[TASK] As DB (backed by 2 Ga + 1 In) near the Al2O3/In0.5Ga0.5As(110) interface, 1.0 Å into the In0.5Ga0.5As from interface 2, lower (110) face of In0.5Ga0.5As against Al2O3 (remark: one site in one model; shallow levels aren't counted): stable charge state across the In0.5Ga0.5As band gap = -1 e